Calculated properties

According to r²SCAN, a Ga atom (bonded to 4 O; 3.27 Å from the defect) at an O vacancy holding one H (charge +1; as H on metal; the missing O was bonded to 3 In and 1 Ga; nearest metals Ga at 1.9 Å, In at 2.2 Å, In at 2.4 Å, In at 2.6 Å and Ga at 3.6 Å) in amorphous InGaZnO4 (a-InGaZnO4) (remark: not checked against measurements; a learned potential made the glass; without the cell's charged background, about 0.2 eV higher per unit of positive charge; with the core hole its sign may differ) has an initial-state Ga 1s core-level binding energy shift relative to the Ga average in the defect-free film of -0.08 eV and a Ga 1s binding energy shift without final-state effects, relative to the same atom in the absence of the defect of 0.02 eV.
According to r²SCAN, a Ga atom (bonded to 4 O; 2.49 Å from the defect) at interstitial H (charge -1; as a hydroxyl; nearest metals Zn at 2.4 Å, Ga at 2.5 Å, Ga at 2.6 Å, In at 2.8 Å and Ga at 2.8 Å) in amorphous InGaZnO_x (In/Ga/Zn molar ratio 2/1/2) (remark: not checked against measurements; a learned potential made the glass; the structure isn't a minimum in HSE06; it may ionize in a larger cell; metals trap two of the electrons, and in HSE06 such forms are almost never as stable as charge +1; includes a lasting rearrangement of the glass; without the cell's charged background, about 0.2 eV higher per unit of positive charge; with the core hole its sign may differ) has an initial-state Ga 1s core-level binding energy shift relative to the Ga average in the defect-free film of -0.17 eV and a Ga 1s binding energy shift without final-state effects, relative to the same atom in the absence of the defect of 0.09 eV.